| compound | case | functional | remark | result |
|---|---|---|---|---|
| body-centred cubic Mo(110) / O / body-centred cubic Mo(110) stack with O at 28.5 × 10¹⁴ cm⁻² | layers listed bottom to top, close-packed directions aligned | LDA + Landauer transport | the same calculation in r2SCAN missed its lab check on sharp joins of pure metals; an idealized interface; its magnetic state is unsure; a lower structure may exist | resistance–area product (RA) 5.70 fΩ m²; average electron reflection coefficient 87.3 %; area-normalized Landauer conductance 0.1531 ×10¹⁵ S/m² |
| fcc Ir/MnP-type NiSi interface with (111)/(010) orientation | written bottom/top, 13:3 surface unit cells matched, mismatch strain up to 2.6%, each crystal twisted by 3° from the previous one (close-packed rows) | PBEsol + Landauer transport | the same calculation in r2SCAN missed its lab check on sharp joins of pure metals; an idealized interface | resistance–area product (RA) 1.28 fΩ m²; mean reflection coefficient for electrons arriving from the bottom Ir layer 78.3 %; mean reflection probability, electrons incident from upper NiSi 27.0 %; area-normalized Landauer conductance 0.4105 ×10¹⁵ S/m² |
| fcc-Al(111)/C11b-MoSi₂(110) interface | written bottom/top, 7:3 surface unit cells matched, mismatch strain up to 2.5%, each crystal twisted by 19° from the previous one (close-packed rows) | LAK + Landauer transport | the same calculation in r2SCAN missed its lab check on sharp joins of pure metals; an idealized interface; sensitive to the cell, as the crystal has few channels | resistance–area product (RA) 9.99 fΩ m²; mean reflection coefficient for electrons arriving from the bottom Al layer 94.9 %; mean reflection probability, electrons incident from upper MoSi₂ 36.7 %; area-normalized Landauer conductance 0.06589 ×10¹⁵ S/m² |
| (203)[010] symmetric tilt grain boundary in C11b MoSi₂ | - | PBEsol + Landauer transport | the same calculation in r2SCAN missed its lab check on pure metals' clean boundaries; sensitive to the cell, as the crystal has few channels | resistance–area product (RA) 14.0 fΩ m²; average electron reflection coefficient 67.4 %; area-normalized Landauer conductance 0.04801 ×10¹⁵ S/m² |
| the fcc Ir(111) / 6.9 S atoms per nm² / fcc Ir(111) junction | listed from the bottom up, close-packed rows parallel, the two leads twinned | LAK + Landauer transport | the same calculation in r2SCAN missed its lab check on sharp joins of pure metals; an idealized interface | resistance–area product (RA) 0.719 fΩ m²; average electron reflection coefficient 57.2 %; area-normalized Landauer conductance 0.7956 ×10¹⁵ S/m² |
| the fcc Rh(111) / 3.6 C atoms per nm² / fcc Rh(111) junction | listed from the bottom up, close-packed rows parallel, the two leads aligned | r2SCAN + Landauer transport | this method missed its lab check on sharp joins of pure metals; an idealized interface; it has moments that may be an artifact | resistance–area product (RA) 0.124 fΩ m²; average electron reflection coefficient 21.2 %; area-normalized Landauer conductance 1.712 ×10¹⁵ S/m² |
| Σ3 (111) twin boundary in B20 CoSi | - | PBEsol + Landauer transport | the same calculation in r2SCAN missed its lab check on pure metals' clean boundaries; sensitive to the cell, as the crystal has few channels; may not be converged; its magnetic state is unsure | resistance–area product (RA) 25.2 fΩ m²; average electron reflection coefficient 66.1 %; area-normalized Landauer conductance 0.02621 ×10¹⁵ S/m² |
| symmetric [001] tilt boundary Σ5(310) in fcc Au | - | PBEsol + Landauer transport | the same calculation in r2SCAN missed its lab check | resistance–area product (RA) 0.233 fΩ m²; average electron reflection coefficient 17.1 %; area-normalized Landauer conductance 0.7360 ×10¹⁵ S/m² |